[GGA-PBE] Ni₃Au₂Cd₃ (Pmmm), neutral V_Au center (next to 4 Cd and 8 Ni), 32-atom cell, chemical potentials of the pure elements: defect formation enthalpy ΔHf = 1.25 eV
[GGA-PBE] Ge3Si (P3m1), neutral Ge vacancy (site 4 of 9), 36-atom cell, Ge-rich (remark: doubtful): defect formation enthalpy ΔHf = 2.23 eV
[MACE-MPA-0 (machine-learned potential)] MgZn₂O₃ (C2/m), neutral V_O center (site 2 of 4), 24-atom cell, chemical potentials of the pure elements: defect formation enthalpy ΔHf = 5.20 eV
[GGA-PBEsol] CoNiSi₄ (P4/mmm), neutral Si_Co center, referenced to the elemental phases, 24 atoms per supercell, biaxial ε∥ = -1% in (001): defect formation enthalpy ΔHf = 3.86 eV